First-principles data

Cr5Mn (C2/m); PBEsol; formation energy 0.01 eV/atom
Y2PtSi (#11); PET-OMAD-S (machine-learned potential); formation energy -1.06 eV/atom
Ta2Ti3Ru7 (P3m1); PBEsol; formation energy -0.22 eV/atom
TiPd2Zn (#139); BLYP (remark: doubtful: it includes the strain energy of another functional's geometry); formation energy -0.53 eV/atom
InAl2N3 (Cc); PET-OMat-S (machine-learned potential); formation energy -0.92 eV/atom
Sc4Ga2AlBN8 (P1); LDA (remark: doubtful: it includes the strain energy of another functional's geometry); formation energy -1.62 eV/atom
CrGe2F6 (#2); rVV10; formation energy -2.23 eV/atom
Ba8Mg (#139); TPSS (remark: doubtful: it includes the strain energy of another functional's geometry); formation energy 0.03 eV/atom